Within scalar-relativistic Hartree-Fock, the Cr–Mn pair (neutral atoms, isolated) (lowest-energy state found, with respect to the isolated atoms) (remark: not checked against measurements) is found to have an interaction potential at an internuclear distance of 0.2 Å of 11095.4 eV, an interaction potential at an internuclear distance of 0.25 Å of 6762.5 eV, an interaction potential at an internuclear distance of 0.3 Å of 4323.6 eV, an interaction potential at an internuclear distance of 0.35 Å of 2908.3 eV, an interaction potential at an internuclear distance of 0.4 Å of 2053.4 eV and an interaction potential at an internuclear distance of 0.45 Å of 1500.3 eV. Within r2SCAN-D4//ωB97X-D3(BJ), gaseous 2-C5F8 (name: octafluoro-2-pentyne) (remark: this method's mean absolute error is over its lab check's limit) is found to have an IP_vert of 11.85 eV and an EA_ad of 1.26 eV. Within HSE06 ΔSCF on r2SCAN+rVV10 geometries, an F atom (in a molecule with no bond to the surface; bonded to Cl; accepting an H bond from O; one of 2 alike) of intact adsorbed ClF3 on amorphous SiO2 surface at a coverage of 4.1 OH per nm² (coverage = 0.69/nm2) (remark: its lab check passed, but had no case like this; one small patch, and a learned potential made the glass; the surface is metastable, as it has a lower form) is found to have a F 1s BE (vs. E_vac of the adsorbate-free surface, one-point calibration to experiment) of 690.87 eV. Within optB88-vdW//rev-vdW-DF2, the reaction CHCHCHCHCH* → CHCHCHCHC* + H* on Co(0001) (remark: not checked against measurements) is found to have a ΔE_rxn (species adsorbed separately) of -0.21 eV. Within r²SCAN, an In atom (bonded to 6 O; to 7 O without the defect; 3.93 Å from the defect) at interstitial H (charge +1; as a hydroxyl; nearest metals Ga at 2.5 Å, Ga at 2.6 Å, Ga at 2.6 Å, In at 2.8 Å and In at 2.9 Å) in amorphous In-Ga oxide (In:Ga = 2:1) (remark: such values missed their lab check, which had only other elements; a learned potential made the glass) is found to have a ¹¹⁵In nuclear quadrupole coupling constant (C_Q) of -146 MHz and an electric field gradient asymmetry parameter of 0.87. a shorted capacitor of tetragonal (P4mm) BaTiO3 (001) between Rh-ended RhAl(001) electrodes (17 cation planes thick, ending in BaO, CsCl-type RhAl strained to fit the film, abrupt single-domain model, planes counted from the interface that the polarization points away from) was studied in r2SCAN+rVV10 (remark: not checked against measurements; the electrode is strained by up to 5.7%), where its layer-averaged cation Bader charge (cation layer 7) equals 1.56 e, its layer-averaged cation Bader charge (cation layer 8) equals 2.29 e, its layer-averaged cation Bader charge (cation layer 9) equals 1.56 e, its layer-averaged cation Bader charge (cation layer 10) equals 2.29 e, its layer-averaged cation Bader charge (cation layer 11) equals 1.56 e and its layer-averaged cation Bader charge (cation layer 12) equals 2.29 e. O on N's site in BN in F-43m (net spin 1 μB at charge 0 and 0 μB at charge -1) was studied in HISS (remark: one charge is never the lowest (negative U); such values missed their lab check), where its E(q = 0, Req of q = -1) − E(q = 0, Req of q = 0) equals 2.18 eV, its Huang–Rhys factor S for relaxation in charge state 0 from the geometry of charge state -1 equals 22, its 1D effective phonon energy ħΩ, charge 0, 0/-1 CCD equals 98 meV, its E(q = -1, Req of q = 0) − E(q = -1, Req of q = -1) equals 1.39 eV, its Huang–Rhys factor S for relaxation in charge state -1 from the geometry of charge state 0 equals 13 and its 1D effective phonon energy ħΩ, charge -1, 0/-1 CCD equals 107 meV. Within r²SCAN, a Se atom occupying an O lattice site (Se_O) in InGaZnO4 in No. 10 (ordered cations, at the O site with nearest neighbours 2 Ga + 2 Zn (d_avg = 2.03 Å), spin moment 0 μB in the +2 charge state and 1 μB in the +1 charge state) (remark: one charge is never the lowest (negative U); one vibration describes it poorly; such barriers missed their lab check, and real ones can be far lower) is found to have a classical electron-capture energy barrier from the crossing of the configuration-coordinate curves, initial charge +2 of 0.19 eV. Within scalar-relativistic r2SCAN, the Zr–I pair (neutral atoms, isolated) (lowest-energy spin-unrestricted solution found) (remark: spin-contaminated, so the true ground state's may differ) is found to have a net unpaired electron count at an internuclear distance of 1.8 Å of 1, a net unpaired electron count at an internuclear distance of 2 Å of 1 and a net unpaired electron count at an internuclear distance of 2.2 Å of 1. Within transition-state theory on r2SCAN+rVV10, the reaction MoCl5 → MoCl4* + Cl* at a full inhibitor layer of butanethiol (bound by BuSH → C4H9S* + ½ H2; 6.1 per nm²), less one molecule per cell, on clean Cu(111) surface (1.48 nm² supercell, gas pressure 10 Pa) (remark: not checked against measurements; each molecule is taken to wait as the bound ion; from a constrained structure, not a true saddle; includes a rearrangement of the surface; the adsorbed precursor is ionized, so this holds only at about one per cell; the inhibitors move aside, over an unknown barrier; the top may be a constrained point on the way into the layer; with estimated vibrations) is found to have a log10 A (s⁻¹), reaction from the adsorbed state, 400 °C of 12.2 and a log10(k/s⁻¹) from the adsorbed state at 400 °C of 8.5. the gas-phase ion-pair formation e⁻ + Ru(allyl)(CO) → Ru(CO)⁺ + allyl⁻ + e⁻ was studied in ωB97M-V//ωB97X-D3(BJ) (remark: not checked against measurements), where its Eth (thermochemical, 0 K) equals 9.76 eV. Sn on Ga's site next to a vacancy of Ga in wurtzite GaN in P63mc (net spin 1 μB at charge -1 and 0 μB at charge -2) was studied in HSE (remark: the carrier changes its orbital on the way; such barriers missed their lab check, and real ones can be far lower), where its classical electron-capture energy barrier from the crossing of the configuration-coordinate curves, initial charge -1 equals 0.15 eV, its Marcus-theory energy barrier to electron capture, initial charge -1 equals 0.20 eV and its Marcus hole-capture barrier, q = -2 equals 0.71 eV. Within r²SCAN, Cu on Hf's site in HfZrO4 in Pc (net spin 3 μB at charge +2 and 4 μB at charge +1, in a metastable form at charge +1) (remark: the same atoms are lower as another defect; one charge is never the lowest (negative U); a lower electronic state was found; one charge would lose its carrier to a band; such values missed their lab check) is found to have an E(q = +1, Req of q = +2) − E(q = +1, Req of q = +1) of 1.75 eV. An unsupported (100) film with a thickness of 0.74 nm, made of RhAl in No. 221 (5 atomic layers thick, Al-terminated top and bottom, current in the [010] direction at 300 K, site-projected within atomic spheres) was studied in r²SCAN (remark: magnetic here, unlike the bulk, perhaps spuriously; functionals differ widely on its moments), where its layer-resolved ballistic conductance fraction (layer 1 from the top, Al plane) equals 8.6 %, its layer-resolved ballistic conductance fraction (layer 2 from the top, Rh plane) equals 40.3 % and its layer-resolved ballistic conductance fraction (layer 3 from the top, Al plane) equals 2.3 %. Within optB88-vdW//rev-vdW-DF2, the reaction Ni(CH2CHCH)* → Ni* + CH2CHCH* on Si-terminated NiSi2(111) (remark: the same calculation in rev-vdW-DF2 missed its lab check; the saddle is mainly another motion than the bond's breaking) is found to have a reaction barrier measured from the adsorbed reactant of 0.70 eV. Within HSE06 (relaxed in HSE06), N_O in amorphous In-Ga-Zn-O (In:Ga:Zn = 1:3:2) (Ga–O bond distances of 1.87, 1.87 and 1.88 Å at this oxygen site before the defect is introduced) (remark: a learned potential made the glass; not checked against measurements, and a related check on crystals missed; one site in one model) is found to have an O vacancy filling energy relative to ½N2 (q = 0 empty, q = -1 filled, EF at the CBM, negative if exothermic) of -1.05 eV. Within vdW-DF2, AlCl3 over W(110) half covered by a (2×1) O adlayer in threefold hollows (coverage 0.88 per nm², reacted: split into AlCl2 (on O) and Cl (on W), 1 Al-Cl bond opened) (remark: not checked against measurements; counts from the monomer, though the vapour can be largely dimers; other products may be lower) is found to have an E_ads for reactive adsorption from the gas phase (negative if exothermic) of -1.69 eV. Within rev-vdW-DF2//r2SCAN+rVV10, the reaction ZnCl2(CH3CN)* + CH3CN(g) → ZnCl2(CH3CN)2* at a top Zn atom (originally bonded to 3 O) on pristine wurtzite ZnO(10-10) (cell area 1.34 nm²) (remark: not checked against measurements; a state may be metastable) is found to have an energy change on ligand uptake of -0.41 eV. an intermediate of the gas-phase reaction CoCp(CO)2 + Si(CH3)(OSiH3)3 → Co(CH3)(CO)2 + Si(OSiH3)3(cyclo[CHCHCHCHCH]) (singlet, whose only reacting bonds are the old Co-C and the new Co-C; second reactant: a molecular model of a methyl; surface modeled: a low-k organosilicate) was studied in r2SCAN-D4//ωB97X-D3(BJ) (remark: not checked against measurements), where its H_rel (298 K, separated reactants as zero) equals 180.0 kJ/mol. wurtzite AlN co-doped with Sr (8.33% of cation sites) and Hf (8.33% of cation sites) (zero external stress, random alloy modelled by one Al40Sr4Hf4N48 SQS) was studied in GGA-PBEsol, where its clamped static relative permittivity perpendicular to the c axis equals 9.70 and its clamped static relative permittivity along the c axis equals 12.24. substitutional N on the O site in amorphous Ga-Zn-O (Ga:Zn = 2:1) (at an O site with original Ga–O bond lengths of 1.84, 1.86 and 1.89 Å, EF at the CBM, referenced to ½N2 and ½O2) was studied in DD-PBE0 (remark: a learned potential made the glass; not checked against measurements, and a related check on crystals missed; one site in one model), where its energy required to form the defect in charge state +1 equals 6.59 eV and its energy required to form the defect in charge state -1 equals 2.96 eV. The reaction Si-C + H2O → Si-OH + H-C of one molecule with one Si-C bond in hydrogenated amorphous silicon carbonitride (SiCN:H) with 39% H (modelled as Si36N22C28H54) (at one 1.92 Å bond picked for a low transition state, with the attacked Si bonded to 2 N and 2 C, and the leaving C to 1 H and 3 Si at angles of 93°, 102° and 146° to the bond, at the transition state) was studied in r2SCAN+rVV10 (remark: the glass is a bond-switching model), where its imag. freq. (rest of host fixed) equals 748 cm^-1, its Si–C distance for the scissile bond (attacked to departing atom) equals 2.23 Å, its Si–O distance (attacked atom to the molecule's O) equals 1.94 Å, its distance of the transferred hydrogen atom from the molecule's oxygen atom equals 1.10 Å and its C(leaving)–H(transferred) distance equals 1.50 Å. Within RPBE//r2SCAN+rVV10, the reaction HfCp(NMe2)3 → Hf(C5H5)(NMe2)2* + NMe2* (HfCp(NMe2)3 = (cyclopentadienyl)tris(dimethylamido)hafnium) on (0001) surface of ruthenium with all fcc hollow sites occupied by hydrogen atoms (supercell area of 1.01 nm²) (remark: not checked against measurements) is found to have an E(adsorbed products) − E(separated reactants) of 2.90 eV. Within HSE, V_O near the Al2O3/Si(001) interface (5.4 Å into the amorphous Al2O3 from interface 1, the upper (001) face of Si against Al2O3, at a site bonded to 4 Al, Fermi level at the VBM of Si, against O2 molecules) (remark: one site in one model; not checked against measurements) is found to have a formation energy of the +1 charge state of 5.53 eV and a formation energy of the 0 charge state of 6.59 eV. Within r2SCAN+rVV10, a pseudomorphic Re film on Ag(100) (2-layer film) is found to have a workfunction of 4.41 eV, a shortest distance between the first layer and substrate Ag atoms of 2.98 Å, a net atomic charge from Bader analysis, per first-layer atom of 0.11 e, a top-layer spin magnetic moment per atom (Hirshfeld, absolute value) of 0.00 μ_B and a top-layer d-band centroid relative to the Fermi energy of -0.65 eV. benzotriazole adsorbed on bare RuAl(110) (1.00 intact molecules per nm²) was studied in rev-vdW-DF2 (remark: the same calculation in r2SCAN+rVV10 missed its lab check), where its adsorbate binding energy Eb (more negative = stronger binding) equals -2.49 eV. An O atom (bonded to 3 In and 1 Zn; 2.69 Å from the defect) at an O vacancy (charge +2; the missing O was bonded to 3 In and 1 Ga; nearest metals Ga at 2.1 Å, In at 2.5 Å, In at 2.5 Å, In at 2.7 Å and In at 3.3 Å) in a-InGaZnO (In:Ga:Zn = 3:1:1) was studied in LAK on r2SCAN geometries (remark: such values missed their lab check; a learned potential made the glass), where its ¹⁷O NMR quadrupolar coupling parameter C_Q equals -3.31 MHz. Within r2SCAN+rVV10, calcium-doped tetragonal HfO2 (space group P42/nmc) with Ca on 3.12% of its cation sites and compensating vacancies on 1.56% of its O sites (film constrained in plane to the (111) net of the polar phase, biaxially strained by +2%, own lowest-energy orientation, alloy modeled by one Hf31CaO63 SQS) (remark: the tetragonal cell is distorted, and is tetragonal only on average) is found to have a Q_Bader(Ca), mean of 1.59 e, a Q_Bader(Hf), mean of 2.73 e and a Q_Bader(O), mean of -1.37 e. Within harmonic transition-state theory on optB88-vdW//rev-vdW-DF2, scission of SiClF* into SiF* and Cl* on the (100) face of the δ phase of Ni2Si terminated by Ni (axes b < a < c) (remark: the same calculation in rev-vdW-DF2 missed its lab check on barriers) is found to have a lg(k_fwd/s⁻¹) at 200 °C of 11.3, a lg(k_fwd/s⁻¹) at 300 °C of 11.5, a lg(k_fwd/s⁻¹) at 400 °C of 11.7 and a log10 of the site-normalized backward rate constant in s⁻¹ at unit coverages, 300 °C of 10.4. Within RPBE ΔSCF on r2SCAN+rVV10 geometries, a C atom (bonded to N and 2 C) of gaseous 4-methylamino-3-penten-2-one (Hacnac) (isolated, in vacuum) is found to have a C 1s core ionization energy (vacuum-level reference, calibrated using one measured peak) of 291.57 eV and a C 1s CLS relative to C coordinated to 4 H in an isolated CH4 molecule of 0.73 eV. the dissociation of MoSF2 into MoSF and F in the gas phase was studied in r2SCAN-D4//ωB97X-D3(BJ) (remark: not checked against measurements), where its dissociation energy at 0 K equals 5.42 eV. the aqueous oxidation of the Si-H bond of Si(OSiH3)3-H (a cluster model of silicon's native oxide) by H2O2 with HF (3 further explicit waters, etchant at 1 mol/L, its parts already together, multistep oxidation) was studied in r2SCAN-D4/SMD//B3LYP-D4 (remark: this method missed its lab check; the change with temperature is unreliable), where its log10(k_Eyring/s⁻¹) per bond at 80 °C with 1 mol/L pre-associated etchant equals 0.6.